We ran r²SCAN+rVV10 on CrB-type CaSi and found that its magnetic moment is 0.00 Bohr magnetons per atom.
We ran r²SCAN on Li2HgSn in Fm-3m, no. 225 and found that its magnetic moment is 0.00 Bohr magnetons per atom.
We ran r²SCAN+rVV10 on SrAs2 in I4/mmm and found that its magnetic moment is 0.00 Bohr magnetons per atom.
We ran r²SCAN on SrCaAg2I6 in R-3, no. 148 and found that its magnetic moment is 0.00 Bohr magnetons per atom.